DFT results

amorphous Ga-Zn mixed oxide with a molar Ga-to-Zn ratio of 1:2, Zn atom (bonded to 4 O; 3.03 Å from the defect) at interstitial H (charge -1; as H on metal; nearest metals Zn at 1.6 Å, Zn at 1.7 Å, Ga at 2.7 Å, Zn at 3.0 Å and Ga at 3.5 Å) by r2SCAN meta-GGA (remark: such values missed their lab check; a learned potential made the glass; usually not the lowest form at this charge; includes a lasting rearrangement of the glass) => ⁶⁷Zn quadrupole coupling constant (C_Q) -22.1 MHz, EFG asymmetry parameter η 0.41